Computed values

With r²SCAN, we obtain for substitutional Si on the In site at the In-core 90° Shockley partial in cubic In1 P1 (F-43m) (Burgers vector 1/6⟨112⟩, line along ⟨110⟩, glide plane (111), core structure: glide set, with the double-period reconstruction, one defect per 16.7 Å of line) a distance from Si to its nearest atom (at the core, charge +1) of 2.27 Å, a Löwdin charge of Si (at the core, charge +1) of 0.49 e, a distance of its best site from the core's centre (charge +1) of 4.8 Å and an excess Voronoi volume of its best site in the clean core (charge +1) of -4.1 %. Calculations on Mg_Zr in baddeleyite (ZrO2) (defect charge -2, concentration 1e20 cm⁻³, carrier-phonon scattering not included) with PBEsol (partly with r²SCAN force constants) + T-matrix and Boltzmann transport (remark: the same calculation in r2SCAN missed its lab check on dopants that give free carriers; the host's anharmonic force constants fit less well than usual) yield a mean phonon-defect scattering rate from the mass change alone (1.5 THz) of 0.26 ns⁻¹, a mean phonon-defect scattering rate from the mass change alone (2 THz) of 0.78 ns⁻¹, a mean phonon-defect scattering rate from the mass change alone (3 THz) of 4.4 ns⁻¹, a mean phonon-defect scattering rate from the mass change alone (4 THz) of 12 ns⁻¹, a mean phonon-defect scattering rate from the mass change alone (6 THz) of 52 ns⁻¹ and a mean phonon-defect scattering rate from the mass change alone (8 THz) of 55 ns⁻¹. With a collision-limit estimate on r²SCAN-D4//PBE0-D3(BJ), we obtain for the gas-phase reaction InMe(NH2)2 → InMe(NH2) + NH2 (remark: not checked against measurements) a log10 of an upper bound on the high-pressure rate constant in s⁻¹ (200 °C) of -12.8, a log10 of an upper bound on the high-pressure rate constant in s⁻¹ (300 °C) of -7.4 and a log10 of an upper bound on the high-pressure rate constant in s⁻¹ (400 °C) of -3.5. Calculations on an In atom (bonded to 5 O; 3.80 Å from the defect) at an O vacancy (charge 0; the missing O was bonded to 3 In; nearest metals In at 1.5 Å, In at 2.1 Å, In at 2.5 Å, Zn at 2.8 Å and Zn at 3.3 Å) in amorphous In-Ga-Zn-O (In:Ga:Zn = 4:2:3) with r²SCAN (remark: not checked against measurements; a learned potential made the glass; with the core hole its sign may differ) yield an initial-state In 1s binding-energy shift (relative to its element's mean in the defect-free film) of 0.24 eV and an initial-state In 1s binding-energy shift (relative to the same atom without the defect) of 0.10 eV.